V3Sn (space group P4/mmm)
functional: HSE06
density of states within about 0.4 eV of the Fermi level: 0.665 states/eV per atom

PdPt<sub>5</sub>Te<sub>12</sub> (space group C2/m), neutral tellurium vacancy (V<sub>Te</sub>) (site 3 of 4), 36-atom host supercell
functional: r²SCAN+D3(BJ)
density of states within about 0.4 eV of the Fermi level: 0.363 states/eV per atom